First-principles data

Task: estimate the HSE06 result for an N dangling bond (backed by two Si) with O in place of the N near the interface of nitrided SiO2 on Si(001) (2.0 Å into the amorphous SiO2 from interface 2) (remark: one site in one model; shallow levels aren't counted).
Answer: charge state of lowest formation energy over the whole Si band gap 0.00 e

Task: estimate the r2SCAN result for near-interface H interstitial in Si4O5N2/Si(001) (Δz = 0.5 Å into Si from interface 2, 1 N bonded in the +1 state, 1 Si in the -1 state) (remark: one site in one model; shallow levels aren't counted; its depth differs with its charge).
Answer: charge state of lowest formation energy over the whole Si band gap 1 e

Q: What does HSE06 give for a Si dangling bond (backed by three Si) with added H near the interface of Al2O3 on Si(001) (0.6 Å into the Si from interface 2, the lower (001) face of Si against Al2O3) (remark: one site in one model; shallow levels aren't counted; a lower structure may be missing)?
A: The charge state of lowest formation energy over the whole Si band gap is 0.00 e.

Task: estimate the r2SCAN result for a Si dangling bond (backed by three Si) with added SH near the interface of HfO2 on Si(001) (at a depth of 0.6 Å in Si, measured from interface 1 between its upper (001) face and HfO2) (remark: one site in one model; shallow levels aren't counted; a lower structure may be missing).
Answer: charge state of lowest formation energy over the whole Si band gap 0.00 e

Q: What does HSE06 give for a Si dangling bond (backed by two Si and one O) with added F near the interface of HfO2/SiO2 on Si(001) (at a depth of 0.6 Å in Si, measured from interface 1 between its upper (001) face and SiO2) (remark: one site in one model; shallow levels aren't counted; a lower structure may be missing)?
A: The charge state of lowest formation energy over the whole Si band gap is 0.00 e.